DFT results

r2SCAN ΔSCF on r2SCAN+rVV10 geometries run on chlorinated α-phase Al2O3(0001) bearing 5.1 terminal chlorine (Cl) and 5.1 bridging OH groups per nm², surface O atom (bonded to 3 Al, and to Al of the adsorbate; 2.6 Å below the adsorbate-free surface's top heavy atom; one of 2 alike) beside the adsorbed product of the step O-H* + AlMe2(OiPr) → O-AlMe(OiPr)* + CH4, surface coverage 0.73 nm⁻² (remark: its lab check passed, but had no case like this; the product may have lower forms) finished: O 1s BE (vs. E_vac of the adsorbate-free surface, one-point calibration to experiment) = 538.75 eV, ΔE_B(O 1s) relative to the substrate line = 0.63 eV, O 1s CLS in the initial-state approximation, relative to the substrate peak = 0.67 eV, ΔBE_final(O 1s) vs. substrate peak = -0.04 eV
HSE06 ΔSCF on r2SCAN+rVV10 geometries run on bare, unpassivated (-111) surface of the monoclinic polymorph of HfO2, surface O atom (bonded to 2 Hf, and to Sn of the adsorbate; 0.1 Å above the adsorbate-free surface's top heavy atom) beside the adsorbed product of the step Sn(NMe2)4 → Sn(NMe2)3* + NMe2*, surface coverage 0.76 nm⁻² (remark: its lab check passed, but had no case like this; the product may have lower forms) finished: O 1s BE (vs. E_vac of the adsorbate-free surface, one-point calibration to experiment) = 535.57 eV, ΔE_B(O 1s) relative to the substrate line = 0.09 eV
PBEsol ΔSCF on r2SCAN+rVV10 geometries run on non-crystalline SiO2 carrying 4.1 OH per nm² of surface, surface O atom (bonded to Si, and to Si of the adsorbate; 0.4 Å below the adsorbate-free surface's top heavy atom) beside the adsorbed product of the step O-SiMe(OMe)2* + H2O → O-SiMe(OH)(OMe)* + MeOH (earlier: SiMe(OMe)3 binds at O-H and loses OMe as MeOH), surface coverage 0.69 nm⁻² (remark: its lab check passed, but had no case like this; one small patch, and a learned potential made the glass; the surface is metastable, as it has a lower form; the product may have lower forms) finished: O 1s BE (vs. E_vac of the adsorbate-free surface, one-point calibration to experiment) = 537.94 eV, ΔE_B(O 1s) relative to the substrate line = -0.22 eV
RPBE ΔSCF on r2SCAN+rVV10 geometries run on clean Mo(110), O atom (bonded to C and Hf, and to Mo of the surface; one of 3 alike) of intact adsorbed Hf(OiPr)4, surface coverage 0.65 nm⁻² (remark: its lab check passed, but had no case like this) finished: binding energy of the O 1s photoemission line (zero at the Fermi level, calibrated using one measured line) = 531.33 eV
r2SCAN ΔSCF on r2SCAN+rVV10 geometries run on bare, unpassivated (-111) surface of the monoclinic polymorph of ZrO2, surface O atom (bonded to 2 Zr, and to Hf of the adsorbate; 0.1 Å above the adsorbate-free surface's top heavy atom) beside the adsorbed product of the step Hf(NMe2)3* → Hf(NMe2)2* + NMe2* (earlier: Hf(NMe2)4 dissociates at its bond to NMe2), surface coverage 0.75 nm⁻² (remark: its lab check passed, but had no case like this; the product may have lower forms) finished: O 1s BE (vs. E_vac of the adsorbate-free surface, one-point calibration to experiment) = 535.17 eV, ΔE_B(O 1s) relative to the substrate line = 0.02 eV, O 1s CLS in the initial-state approximation, relative to the substrate peak = -0.09 eV, ΔBE_final(O 1s) vs. substrate peak = 0.11 eV
HSE06 ΔSCF on r2SCAN+rVV10 geometries run on bare, unpassivated (111) Cu2O, surface O atom (bonded to 3 Cu, and to Al of the adsorbate; 0.4 Å below the adsorbate-free surface's top heavy atom) beside reacted AlMe3 (split into CH3Al (on O), CH3 (on O) and CH3CuO (with CuO from the slab, with no bond to the surface)), surface coverage 0.81 nm⁻² (remark: its lab check passed, but had no case like this; another termination may be more stable; the surface is metastable, as it has a lower form; includes a rearrangement of the slab; other products may be lower) finished: O 1s BE (vs. E_vac of the adsorbate-free surface, one-point calibration to experiment) = 535.69 eV, ΔE_B(O 1s) relative to the substrate line = 0.02 eV
HSE06 ΔSCF on r2SCAN+rVV10 geometries run on fluorinated wurtzite ZnO(10-10) with 11.9 F per nm², O atom (bonded to C, and to Zn of the surface; accepting an H bond from O) of intact adsorbed acetylacetone (enol), surface coverage 0.75 nm⁻² (remark: its lab check passed, but had no case like this; the surface is metastable, as it has a lower form; at best metastable, as a reacted form is lower; a bond of the surface opens) finished: O 1s BE (vs. E_vac of the adsorbate-free surface, one-point calibration to experiment) = 538.92 eV, ΔE_B(O 1s) relative to the substrate line = 1.67 eV
PBEsol ΔSCF on r2SCAN geometries run on amorphous Al2O3 sandwiched between TaN(001) electrodes with 4.8 additional O atoms/nm², O atom (bonded to 3 Al at 1.75 to 1.80 Å; 2.6 Å from the defect's centre; 4.3 Å into the amorphous Al2O3 from the electrode's outer plane) at interstitial F (2.0 Å into the amorphous Al2O3 from the electrode's outer plane) in a stack (remark: atoms' shifts narrowly missed their lab check; one small model of the interface; the stack has a lower, rebuilt form; the oxide's binding energies are probably too high) finished: O 1s CEBE (zero at E_F, scale calibrated to one measured line) = 532.70 eV